Simulation summary

r2SCAN gives a (21-31)-oriented surface of thulium nickel arsenide Tm2Ni12As7 (P-6, #174) (nonmagnetic calculation) (remark: perhaps lowered by a distortion) a surface energy σ of 1.27 J/m².

PBEsol predicts that the (130) surface of Ti3AsN (Cmcm) has a surface energy σ of 1.54 J/m².

r2SCAN gives the (110) surface of Ba2W2N5 (C2/m) a surface energy σ of 0.80 J/m².

r2SCAN gives the (102) surface of NdAsTe (Pnma) a surface energy σ of 0.72 J/m².